## InGaZnO4 (indium gallium zinc oxide) (space group P2/m, #10), Sb dopant on a Ga site (Sb_Ga), cation-ordered cell, M = 0 μB at charge +2, M = 1 μB at charge +1
HISS results
remark: one charge is never the lowest (negative U); this method missed its lab check
(2+/+) CTL above the VBM: 3.45 eV
(2+/+) CTL below the CBM: 0.59 eV

## Al7BN8 (space group Cm, #8), interstitial Cl atom (Cl_i), ordered alloy
HSE06 results
remark: a lower state may be missing; the host's gap may be too narrow; the guest may have taken a host atom's site; this method missed its lab check
(3+/2+) CTL above the VBM: 0.49 eV
(3+/2+) CTL below the CBM: 4.57 eV
(2+/+) CTL above the VBM: 1.32 eV
(2+/+) CTL below the CBM: 3.73 eV
(+/-) CTL above the VBM: 2.89 eV
(+/-) CTL below the CBM: 2.16 eV

## sinoite (Si2N2O), N vacancy defect (v_N), total spin moment of 0 μB in the +1 charge state and 1 μB in the 0 charge state
r²SCAN results
remark: the same atoms are lower as another defect; this method missed its lab check
(+/0) CTL above the VBM: 2.33 eV
(+/0) CTL below the CBM: 3.30 eV

## monoclinic HfO2, Nb-vacancy pair (Nb_Hf–v_O), O site in a shell of 3 Hf, mean radius 2.08 Å, charge states +3 and +2 with net moments of 0 μB and 1 μB respectively
HSE06 results
remark: the pair isn't bound at some charges
(3+/2+) CTL above the VBM: 3.07 eV
(3+/2+) CTL below the CBM: 2.65 eV

## substitutional C at one Se site next to a vacant Se site in the same Se plane of freestanding single-layer 2H-WSe2
r²SCAN+rVV10 + spin-orbit coupling results
remark: such values missed their lab check
(0/-) CTL above the VBM: 0.74 eV
(0/-) CTL below the CBM: 0.67 eV
ε(0/-1) − E_vac: -4.35 eV
(-/2-) CTL above the VBM: 1.70 eV
(-/2-) CTL below the CBM: -0.28 eV
ε(-1/-2) − E_vac: -3.39 eV

## Mo-site Ir in free-standing 2H-MoSe2 single layer
HSE06 results
remark: such values missed their lab check
(0/-) CTL above the VBM: 1.59 eV
(0/-) CTL below the CBM: 0.38 eV
ε(0/-1) − E_vac: -4.13 eV

## 3C-SiC (space group F-43m), Sc on C's site
G₀W₀@r²SCAN + r²SCAN relaxation energies results
remark: less sure for a partly filled d or f shell; not converged with the cell's size; not checked against measurements
(2+/+) CTL above the VBM: 1.23 eV

## theta-Al2O3 (space group C2/m), vacancy of O, in its lowest form at each charge
DD-r²SCAN results
remark: its two charges lie on unlike sites or axes; not checked against measurements
(2+/0) CTL above the VBM: 4.49 eV
pressure derivative of the (+2/0) level position above the valence-band maximum: -11 meV/GPa
∂(E_CBM − ε(+2/0))/∂P: 56 meV/GPa

## substitutional nitrogen impurity (N_O) in an amorphous oxide of In and Zn in the atomic ratio 5:1, on a threefold-coordinated O site with In neighbors at 2.04, 2.11 and 2.15 Å in the pristine host
r²SCAN results
remark: a learned potential made the glass; not checked against measurements, and a related check on crystals missed; one site in one model
(+/-) CTL above the VBM: 0.35 eV

## molybdenite (MoS2) (space group P6_3/mmc, #194), interstitial B atom (B_i)
r²SCAN+rVV10 with HSE06 band edges results
remark: a lower state may be missing; a charge may not be stable
(3+/2+) CTL above the VBM: 0.12 eV
(3+/2+) CTL below the CBM: 1.36 eV
(2+/+) CTL above the VBM: 0.13 eV
(2+/+) CTL below the CBM: 1.35 eV
(-/2-) CTL above the VBM: 1.43 eV
(-/2-) CTL below the CBM: 0.05 eV

## Na on In's site in free-standing monolayer InSe
r²SCAN+rVV10 results
remark: such values missed their lab check
(-/2-) CTL above the VBM: 2.07 eV
(-/2-) CTL below the CBM: 0.00 eV
ε(-1/-2) − E_vac: -4.20 eV

## beta-Si3N4 (space group P6_3/m, #176), Ge dopant on a N site (Ge_N), at the N site with 3 Si neighbors (average distance 1.74 Å), spin moment 1 μB in the 0 charge state and 0 μB in the -1 charge state, with the 0 charge state in a metastable structure
HISS results
remark: one charge is never the lowest (negative U); it has rearranged away from the named sites; this method missed its lab check
(0/-) CTL above the VBM: 3.15 eV
(0/-) CTL below the CBM: 3.48 eV

## a vacancy of Mo beside an adatom of H in free-standing monolayer 2H-MoTe2
rev-vdW-DF2 results
remark: such values missed their lab check
(2+/+) CTL above the VBM: -0.47 eV
(2+/+) CTL below the CBM: 1.58 eV
ε(+2/+1) − E_vac: -5.55 eV

## trigonal Te (space group P3121), Sn on Te's site
r²SCAN+rVV10 with HSE06 band edges results
remark: an unsure finite-size correction; spin-orbit coupling matters here, and is left out; this method missed its lab check
(-/2-) CTL above the VBM: 0.04 eV
(-/2-) CTL below the CBM: 0.57 eV

## low quartz (SiO2), Zn dopant on a Si site (Zn_Si), spin magnetic moments of 1 and 0 μB in charge states +1 and 0, respectively, metastable in charge state +1
HSE06 results
remark: it has rearranged away from the named sites; the same atoms are lower as another defect
(+/0) CTL above the VBM: 0.80 eV
(+/0) CTL below the CBM: 7.02 eV

## C (space group Fd-3m, #227), substitutional Ga dopant (Ga_C)
DD-RSH-CAM results
remark: this method missed its lab check
(+/0) CTL above the VBM: 0.29 eV
(+/0) CTL below the CBM: 5.26 eV
(0/-) CTL above the VBM: 1.22 eV
(0/-) CTL below the CBM: 4.34 eV

## P-for-S substitution in a suspended 2H Janus WSSe monolayer
dielectric-dependent range-separated hybrid r²SCAN results
remark: such values missed their lab check
(+/0) CTL above the VBM: -0.03 eV
(+/0) CTL below the CBM: 2.79 eV
ε(+1/0) − E_vac: -6.14 eV
(0/-) CTL above the VBM: 1.06 eV
(0/-) CTL below the CBM: 1.70 eV
ε(0/-1) − E_vac: -5.05 eV

## interstitial tellurium within the layer of free-standing single-layer 2H-WTe2
r²SCAN+rVV10 results
remark: the same atoms are lower as another defect; such values missed their lab check
(+/0) CTL above the VBM: 0.35 eV
(+/0) CTL below the CBM: 0.83 eV
ε(+1/0) − E_vac: -4.53 eV
(0/-) CTL above the VBM: 1.14 eV
(0/-) CTL below the CBM: 0.03 eV
ε(0/-1) − E_vac: -3.73 eV

## MgO (magnesium oxide) (space group Fm-3m, #225), B-B pair (B_Mg–B_Mg), most favourable atomic arrangement for each defect charge
DD-r²SCAN results
remark: not checked against measurements
(0/-) CTL above the VBM: 7.58 eV
pressure derivative of the (0/-1) level position above the valence-band maximum: 49 meV/GPa
∂(E_CBM − ε(0/-1))/∂P: 16 meV/GPa

## hexagonal La2O3, Si dopant on an O site (Si_O), 2d site, 4 La + 3 O neighbours, mean distance 2.60 Å
G₀W₀@r²SCAN + r²SCAN relaxation energies results
remark: r2SCAN misplaces the host's 4f levels; the host's gap may be too narrow; not converged with the cell's size; not checked against measurements
(0/2-) CTL above the VBM: 4.14 eV

## sphalerite ZnSe, H-H pair (H_i–H_i), most favourable atomic arrangement for each defect charge
DD-r²SCAN results
remark: the pair may not be bound; not checked against measurements
(2+/0) CTL above the VBM: 0.29 eV
pressure derivative of the (+2/0) level position above the valence-band maximum: -80 meV/GPa
∂(E_CBM − ε(+2/0))/∂P: 150 meV/GPa

## tetragonal ZrO2, interstitial Ti atom (Ti_i)
DD-RSH-CAM results
remark: a lower state may be missing; less sure for a partly filled d or f shell; this method missed its lab check
(2+/+) CTL above the VBM: 4.99 eV
(2+/+) CTL below the CBM: 1.68 eV
(+/0) CTL above the VBM: 5.25 eV
(+/0) CTL below the CBM: 1.41 eV

## In on Sn's site beside a vacancy of S in free-standing monolayer 1T-SnS2
r²SCAN+rVV10 + spin-orbit coupling results
remark: such values missed their lab check
(+/0) CTL above the VBM: 1.39 eV
(+/0) CTL below the CBM: 0.57 eV
ε(+1/0) − E_vac: -5.72 eV
(0/-) CTL above the VBM: 1.80 eV
(0/-) CTL below the CBM: 0.16 eV
ε(0/-1) − E_vac: -5.31 eV

## freestanding monolayer h-BN with Br substituted at the N site
r²SCAN+rVV10 results
remark: such values missed their lab check
(2+/+) CTL above the VBM: -0.92 eV
ε(+2/+1) − E_vac: -6.96 eV
(+/0) CTL above the VBM: -0.20 eV
ε(+1/0) − E_vac: -6.24 eV
(0/-) CTL above the VBM: 4.71 eV
ε(0/-1) − E_vac: -1.33 eV

## diamond cubic Si (space group Fd-3m), Ba on Si's site
HSE06 results
remark: not converged with the cell's size
(+/0) CTL above the VBM: 0.45 eV
(+/0) CTL below the CBM: 0.69 eV
(0/-) CTL above the VBM: 0.79 eV
(0/-) CTL below the CBM: 0.35 eV
lab value: Si (Fd-3m): defect level below the conduction band 0.32 eV (for Ba, donor), defect level above the valence band 0.5 eV (for Ba, acceptor)

## cubic Dy2O3, interstitial Zn atom (Zn_i)
HSE06 results
remark: a lower state may be missing; a charge may not be stable; the host's gap may be too narrow; this method missed its lab check; 4f levels left out
(-/2-) CTL above the VBM: 5.23 eV
(-/2-) CTL below the CBM: 0.24 eV

## cubic AlSb, interstitial As atom (As_i)
G₀W₀@r²SCAN + r²SCAN+rVV10 relaxation energies results
remark: a lower state may be missing; spin-orbit coupling matters here, and is left out; a charge may not be stable; not converged with the cell's size; not checked against measurements
(+/0) CTL above the VBM: 0.76 eV
(0/-) CTL above the VBM: 0.82 eV

## N occupying the oxygen site in amorphous 3:1:2 In-Ga-Zn oxide, site mean
HSE06 results
remark: a learned potential made the glass; not checked against measurements, and a related check on crystals missed
(+/-) CTL above the VBM: 1.63 eV

## S-adatom defect on free-standing monolayer SnS in the puckered phase
r²SCAN+rVV10 + spin-orbit coupling results
remark: one charge is never the lowest in HSE06 (negative U); such values missed their lab check
(-/2-) CTL above the VBM: 1.54 eV
(-/2-) CTL below the CBM: 0.25 eV
ε(-1/-2) − E_vac: -3.42 eV

## α-AlF3 (space group R-3c, #167), interstitial Ta atom (Ta_i)
HSE06 results
remark: a lower state may be missing; spin-orbit coupling matters here, and is left out; less sure for a partly filled d or f shell; the host's gap may be too narrow; this method missed its lab check
(4+/3+) CTL above the VBM: 3.34 eV
(4+/3+) CTL below the CBM: 7.20 eV
(3+/2+) CTL above the VBM: 4.73 eV
(3+/2+) CTL below the CBM: 5.80 eV
(2+/+) CTL above the VBM: 6.22 eV
(2+/+) CTL below the CBM: 4.32 eV

## wurtzite AlN (space group P63mc), C on N's site
DD-RSH-CAM results
remark: a charge may not be stable; this method missed its lab check
(4+/3+) CTL above the VBM: 0.81 eV
(4+/3+) CTL below the CBM: 5.58 eV

## vacancy of Se in unsupported monolayer SnSe in the puckered phase
r²SCAN+rVV10 results
remark: an unsure charge correction; such values missed their lab check
(2+/+) CTL above the VBM: 0.18 eV
(2+/+) CTL below the CBM: 1.21 eV
ε(+2/+1) − E_vac: -4.48 eV
(0/2-) CTL above the VBM: 1.02 eV
(0/2-) CTL below the CBM: 0.37 eV
ε(0/-2) − E_vac: -3.64 eV